(0001) surface of β-Si$_{3}$N$_{4}$ with NH$_{2}$ and NH coverages of 6.0 and 6.0 nm⁻², N atom (in C6H20N4Ta; bonded to 2 H and Ta; accepting an H bond from N) of the adsorbed product of the step N-Ta(NMe2)4* + NH3 → N-Ta(NH2)(NMe2)3* + HNMe2 (earlier: Ta(NMe2)5 binds at N-H and loses NMe2 as HNMe2), surface coverage 0.67 nm⁻² by r²SCAN ΔSCF on r²SCAN+rVV10 geometries (remark: its lab check passed, but had no case like this; the product may have lower forms) → N 1s core-level binding energy (CLBE, from the surface's pre-adsorption vacuum level, aligned to one measured peak) 401.89 eV, ΔBE(N 1s) vs. the substrate peak 1.47 eV, ΔBE_initial(N 1s) vs. substrate peak 0.91 eV, final-state contribution to the N 1s core-level shift relative to the substrate peak 0.56 eV
gaseous N,N'-dimethylacetamidine (HMe-amd), N atom (bonded to H and 2 C), free molecule by r²SCAN ΔSCF on r²SCAN+rVV10 geometries → N 1s core ionization energy (vacuum-level reference, calibrated using one measured peak) 405.14 eV, ΔBE(N 1s) vs. gas-phase NH$_{3}$ (reference N bonded to 3 H) -0.38 eV, initial-state component of the N 1s binding energy shift with respect to N coordinated by 3 H atoms in gaseous NH$_{3}$ 0.97 eV, screening contribution to the N 1s binding energy shift with respect to N bound to 3 H atoms in gaseous NH$_{3}$ -1.35 eV
hydroxyl-covered monoclinic ZrO$_{2}$($\bar{1}$11) with a bridging OH density of 4.5 × 10¹⁴ cm⁻², N atom (in C6H18N3Zr; bonded to 2 C and Zr) of the adsorbed product of the step O-H* + Zr(NMe2)4 → O-Zr(NMe2)3* + HNMe2, surface coverage 0.75 nm⁻² by HSE06 ΔSCF on r²SCAN+rVV10 geometries (remark: its lab check passed, but had no case like this; the product may have lower forms) → N 1s core-level binding energy (CLBE, from the surface's pre-adsorption vacuum level, aligned to one measured peak) 402.30 eV
clean Ir(111) surface, N atom (bonded to 2 C and Zr, and to Ir of the surface; one of 3 alike) of intact adsorbed ZrCp(NMe2)3, surface coverage 0.98 nm⁻² by r²SCAN ΔSCF on r²SCAN+rVV10 geometries (remark: its lab check passed, but had no case like this; at best metastable, as a reacted form is lower) → N 1s binding energy (referenced to the Fermi level, calibrated to one measured line) 398.81 eV
surface of dried amorphous SiO$_{2}$, with exposed Si atoms under strain and 1.4 free OH per square nanometre, N atom (in C9H17N2Zr; bonded to 2 C and Zr; N-C 1.44 to 1.46 Å, N-Zr 2.05 Å) of reacted ZrCp(NMe2)3 (split into C9H17N2Zr (on O) and C2H6N (on Si)), surface coverage 0.69 nm⁻² by r²SCAN ΔSCF on r²SCAN+rVV10 geometries (remark: its lab check passed, but had no case like this; one small patch, and a learned potential made the glass; the surface is metastable, as it has a lower form; other products may be lower) → N 1s core-level binding energy (CLBE, from the surface's pre-adsorption vacuum level, aligned to one measured peak) 403.23 eV
amorphous HfO$_{2}$ surface with OH at an areal density of 6.7 nm⁻², N atom (in C8H25HfN4; bonded to 2 C and Hf; one of 2 alike) of reacted Hf(NMe2)4 (turned into C8H25HfN4 (with H from the slab, on Hf and O)), surface coverage 0.84 nm⁻² by PBEsol ΔSCF on r²SCAN+rVV10 geometries (remark: its lab check passed, but had no case like this; one small patch, and a learned potential made the glass; other products may be lower) → N 1s core-level binding energy (CLBE, from the surface's pre-adsorption vacuum level, aligned to one measured peak) 402.48 eV
hydroxyl-covered β-Ga$_{2}$O$_{3}$(010) slab with 5.8 terminal and 5.8 bridging OH per nm² of surface, N atom (in C6H18HfN3; bonded to 2 C and Hf, and to Ga of the surface) of the adsorbed product of the step O-H* + Hf(NMe2)4 → O-Hf(NMe2)3* + HNMe2, surface coverage 0.73 nm⁻² by HSE06 ΔSCF on r²SCAN+rVV10 geometries (remark: its lab check passed, but had no case like this; the product may have lower forms) → N 1s core-level binding energy (CLBE, from the surface's pre-adsorption vacuum level, aligned to one measured peak) 402.76 eV
GaN(0001)–Al$_{2}$SiO$_{5}$ interface structure, mean line of the regular N atoms inside the GaN in a stack by PBEsol ΔSCF on HSE06 geometries (remark: one small model of the interface) → N 1s core-level binding energy with respect to the valence band maximum of GaN, calibrated against one experimental line 396.19 eV
amorphous HfO2 between TiN(001) electrodes with 5.2 more O per nm², N atom (bonded to 1 Si at 1.74 Å and 3 Ti at 2.03 to 2.11 Å; bonded to the added Si; in the electrode's outer plane) at Si on Ti's site (0.9 Å outside the electrode's outer plane) in a stack by LAK ΔSCF on r²SCAN geometries (remark: atoms' shifts narrowly missed their lab check; one small model of the interface; the stack has a lower, rebuilt form; includes a wider rearrangement of the stack; atoms move off their sites) → N 1s binding energy relative to the Fermi level, calibrated to one measured line 396.12 eV, shift in the nitrogen 1s binding energy from its average in the interior of the electrode in the structure without the defect -1.12 eV
amorphous Al$_{2}$O$_{3}$ surface with OH at an areal density of 7.2 nm⁻², N atom (in C6H19AlN3; bonded to 2 C and Al, and to Al of the surface) of reacted Al(NMe2)3 (turned into C6H19AlN3 (with H from the slab, on Al and O)), surface coverage 0.90 nm⁻² by HSE06 ΔSCF on r²SCAN+rVV10 geometries (remark: its lab check passed, but had no case like this; one small patch, and a learned potential made the glass; the surface is metastable, as it has a lower form; other products may be lower) → N 1s core-level binding energy (CLBE, from the surface's pre-adsorption vacuum level, aligned to one measured peak) 404.21 eV
amorphous InGaZnO4 with 6.9 OH per nm², N atom (bonded to 2 C and Ta; one of 2 alike) of intact adsorbed Ta(NMe2)5, coverage 0.86 per nm² by HSE06 ΔSCF on r²SCAN+rVV10 geometries (remark: its lab check passed, but had no case like this; one small patch, and a learned potential made the glass; the surface is metastable, as it has a lower form; at best metastable, as a reacted form is lower) → N 1s core-level binding energy (CLBE, from the surface's pre-adsorption vacuum level, aligned to one measured peak) 402.19 eV
Ru(0001)-p(2×2)-O (θ = 1/4, hcp sites), N atom (bonded to N) of intact adsorbed N2, surface coverage 0.99 nm⁻² by r²SCAN ΔSCF on r²SCAN+rVV10 geometries → N 1s binding energy (referenced to the Fermi level, calibrated to one measured line) 398.81 eV
clean rutile TiO$_{2}$(110), N atom (in C6H18HfN3; bonded to 2 C and Hf, and to Ti of the surface) of the adsorbed product of the step Hf(NMe2)4 → Hf(NMe2)3* + NMe2*, surface coverage 0.87 nm⁻² by PBEsol ΔSCF on r²SCAN+rVV10 geometries (remark: its lab check passed, but had no case like this; the product may have lower forms) → N 1s core-level binding energy (CLBE, from the surface's pre-adsorption vacuum level, aligned to one measured peak) 404.02 eV
GaN(10$\bar{1}$0) with one NH$_{2}$ on each surface Ga atom and one H on each surface N atom, surface N atom (bonded to 2 H and Ga, and to Hf of the adsorbate; 0.1 Å above the adsorbate-free surface's top heavy atom) beside the adsorbed product of the step N-H* + HfCl4 → N-HfCl3* + HCl, surface coverage 1.01 nm⁻² by HSE06 ΔSCF on r²SCAN+rVV10 geometries (remark: its lab check passed, but had no case like this; the product may have lower forms) → N 1s core-level binding energy (CLBE, from the surface's pre-adsorption vacuum level, aligned to one measured peak) 403.09 eV, ΔBE(N 1s) vs. the substrate peak 1.91 eV
bare AlN(10-10), surface N atom (bonded to H and 3 Al; level with the adsorbate-free surface's top heavy atom) beside reacted EtSH (split into C2H5S (on Al) and H (on N)), coverage 1.08 per nm² by PBEsol ΔSCF on r²SCAN+rVV10 geometries (remark: its lab check passed, but had no case like this; other products may be lower) → N 1s core-level binding energy (CLBE, from the surface's pre-adsorption vacuum level, aligned to one measured peak) 402.51 eV, ΔBE(N 1s) vs. the substrate peak 1.15 eV
clean W(110) surface, N atom (bonded to 3 C, and to W of the surface) of intact adsorbed NMe3, surface coverage 0.88 nm⁻² by RPBE ΔSCF on r²SCAN+rVV10 geometries (remark: its lab check passed, but had no case like this) → N 1s binding energy (referenced to the Fermi level, calibrated to one measured line) 400.36 eV
metal-insulator-metal stack (monoclinic HfO$_{2}$(001), TaN(001) electrodes), N atom (bonded to 6 Ta at 2.12 to 2.40 Å; 2.2 Å into the electrode from the electrode's outer plane) in a stack by PBEsol ΔSCF on r²SCAN geometries (remark: atoms' shifts narrowly missed their lab check; one small model of the interface; the stack has a lower, rebuilt form) → N 1s binding energy relative to the Fermi level, calibrated to one measured line 398.35 eV, N 1s BE shift vs. the electrode-interior average 0.34 eV, N 1s core-level shift in the initial-state approximation, referenced to the mean line inside the electrode 0.28 eV, N 1s final-state shift (screening part only) relative to the electrode-interior mean 0.06 eV
bare cubic TaN(100), distorted, N atom (bonded to 2 H and C) of intact adsorbed aniline, coverage 0.65 per nm² by RPBE ΔSCF on r²SCAN+rVV10 geometries (remark: its lab check passed, but had no case like this; the thin slab distorts; the surface is metastable, as it has a lower form; the slab is probably too thin, so it may be 0.4 eV off) → N 1s binding energy (referenced to the Fermi level, calibrated to one measured line) 400.18 eV, ΔBE(N 1s) vs. the substrate peak 1.73 eV
gaseous tetrakis(isocyanato)silane (Si(NCO)4), N atom (bonded to C and Si; one of 4 alike), free molecule by r²SCAN ΔSCF on r²SCAN+rVV10 geometries → N 1s core ionization energy (vacuum-level reference, calibrated using one measured peak) 406.04 eV, ΔBE(N 1s) vs. gas-phase NH$_{3}$ (reference N bonded to 3 H) 0.52 eV, initial-state component of the N 1s binding energy shift with respect to N coordinated by 3 H atoms in gaseous NH$_{3}$ 1.78 eV, screening contribution to the N 1s binding energy shift with respect to N bound to 3 H atoms in gaseous NH$_{3}$ -1.26 eV
clean C54-TiSi$_{2}$(001), N atom (bonded to 3 F, and to Ti of the surface) of intact adsorbed NF3, surface coverage 0.64 nm⁻² by RPBE ΔSCF on r²SCAN+rVV10 geometries (remark: its lab check passed, but had no case like this; the thin slab distorts; the surface is metastable, as it has a lower form; at best metastable, as a reacted form is lower) → N 1s binding energy (referenced to the Fermi level, calibrated to one measured line) 404.83 eV
amorphous Al2O3 between TaN(001) electrodes with 4.8 more O per nm², N atom (bonded to 5 Ta at 2.06 to 2.26 Å; in the electrode's outer plane) in a stack by PBEsol ΔSCF on r²SCAN geometries (remark: atoms' shifts narrowly missed their lab check; one small model of the interface; the stack has a lower, rebuilt form) → N 1s binding energy relative to the Fermi level, calibrated to one measured line 398.21 eV, N 1s BE shift vs. the electrode-interior average -0.22 eV, N 1s core-level shift in the initial-state approximation, referenced to the mean line inside the electrode -0.26 eV, N 1s final-state shift (screening part only) relative to the electrode-interior mean 0.04 eV
SiO2 on the polar faces of Al0.25Ga0.75N, mean line of the regular N atoms inside the Al0.25Ga0.75N in a stack by HSE06 ΔSCF (remark: one small model of the interface) → N 1s core-level binding energy with respect to the valence band maximum of Al$_{0.25}$Ga$_{0.75}$N, calibrated against one experimental line 394.99 eV
clean Mo(110) surface, N atom (bonded to H, N and C, and to Mo of the surface) of intact adsorbed 1,2,4-triazole, surface coverage 0.89 nm⁻² by RPBE ΔSCF on r²SCAN+rVV10 geometries (remark: its lab check passed, but had no case like this) → N 1s binding energy (referenced to the Fermi level, calibrated to one measured line) 400.46 eV
Si(100)-(2×1):Cl with Cl–Si–Si–Cl dimers, N atom (in C4H12N2Sn; bonded to 2 C and Sn; N-C 1.44 to 1.45 Å, N-Sn 2.02 Å) of reacted Sn(NMe2)4 (split into C4H12Cl2N2Sn (with Cl2 from the slab, with no bond to the surface) and 2 × C2H6N (on Si)), surface coverage 0.85 nm⁻² by HSE06 ΔSCF on r²SCAN+rVV10 geometries (remark: its lab check passed, but had no case like this; other products may be lower) → N 1s core-level binding energy (CLBE, from the surface's pre-adsorption vacuum level, aligned to one measured peak) 403.58 eV